intermetallic Ti₅Cu₃ (P4/mmm) / HSE06 (remark: without LO-TO splitting) / top optical phonon: 309 cm⁻¹
Ga₄AsPSb₂ (I4̄), +1.5% uniaxial strain along [100] / r2SCAN (remark: without LO-TO splitting) / top optical phonon: 338 cm⁻¹
calcium lead fluoride Ca₃PbF₈ (Pm3̄m), +1.6% biaxial strain in the (001) plane / PBEsol (remark: without LO-TO splitting) / top optical phonon: 381 cm⁻¹
indium aluminum nitride InAl₂N₃ (Imm2), +1.2% biaxial strain in the (001) plane / r2SCAN (remark: without LO-TO splitting) / top optical phonon: 721 cm⁻¹
strontium bismuth oxide SrBi₂O₄ (R3̄m), +4.5% uniaxial strain along [11-20], other dimensions held / HSE06+D3(BJ) (remark: without LO-TO splitting) / top optical phonon: 715 cm⁻¹
ICl₃ (iodine(III) chloride) (P1̄), at 2 GPa / rVV10 (remark: without LO-TO splitting) / top optical phonon: 323 cm⁻¹
Ag2PdS2 (Cmc21) / SevenNet-l3i5 (machine-learned potential) (remark: doubtful: it relaxed to a cell whose proportions differ from the given one's by over 8%; without LO-TO splitting) / top optical phonon: 303 cm⁻¹
AlInSi₂S₆ (Cm), -1.2% uniaxial strain along [100] / rVV10 (remark: without LO-TO splitting) / top optical phonon: 559 cm⁻¹
NbWIrO9 (P3m1) / PET-OMat-S (machine-learned potential) (remark: without LO-TO splitting) / top optical phonon: 960 cm⁻¹
ordered BaGa₀.₅Al₀.₅ (R3m) / PET-OMAD-S (machine-learned potential) (remark: without LO-TO splitting) / top optical phonon: 286 cm⁻¹
SbNTe (P2₁/c), +3% biaxial strain in the (001) plane, other dimensions held / HSE06+D3(BJ) (remark: doubtful: the cell isn't fully relaxed; without LO-TO splitting) / top optical phonon: 2448 cm⁻¹
Sc₂Te₃ (scandium sesquitelluride) (C2/c), at 6 GPa / r2SCAN (remark: without LO-TO splitting) / top optical phonon: 280 cm⁻¹
intermetallic ZrCu₂Ni₂Ga (Imm2), +1% biaxial strain in the (001) plane / PET-OMat-S (machine-learned potential) (remark: without LO-TO splitting) / top optical phonon: 355 cm⁻¹
Cd2SnSiP4 (I-4), -2.4% biaxial strain in the (110) plane / PBEsol (remark: without LO-TO splitting) / top optical phonon: 480 cm⁻¹
Hf₂Rh₂AsP (P4̄m2) / optB88-vdW (remark: without LO-TO splitting) / top optical phonon: 262 cm⁻¹
barium strontium lead telluride Ba₂SrPbTe₄ (P2/m) / PET-MAD-S 1.6 (machine-learned potential) (remark: without LO-TO splitting) / top optical phonon: 131 cm⁻¹
In₇P₆Sb (R3m), +3% shear strain between [1-100] and [11-20] / PBEsol (remark: without LO-TO splitting) / top optical phonon: 325 cm⁻¹
gallium aluminum nitride GaAl₂N₃ (P3m1), -2% biaxial strain in the (0001) plane / r2SCAN (remark: without LO-TO splitting) / top optical phonon: 818 cm⁻¹
manganese hafnium fluoride MnHfF₆ (R3̄) / PBEsol (remark: without LO-TO splitting) / top optical phonon: 640 cm⁻¹
YZnPS (R-3m) / rVV10 (remark: without LO-TO splitting) / top optical phonon: 290 cm⁻¹
KAuI₂ (potassium diiodoaurate(I)) (P6₃/mmc) / HSE06 (remark: without LO-TO splitting) / top optical phonon: 206 cm⁻¹
PbZn₃Se₂STe (Cm) / PET-MAD-S 1.6 (machine-learned potential) (remark: without LO-TO splitting) / top optical phonon: 279 cm⁻¹
CsCdInBr2Cl4 (C2), on the lattice of CsZnInBr2Cl4 / PBEsol (remark: without LO-TO splitting) / top optical phonon: 265 cm⁻¹
AcCuTeO₆ (P312) / HSE06 (remark: without LO-TO splitting) / top optical phonon: 731 cm⁻¹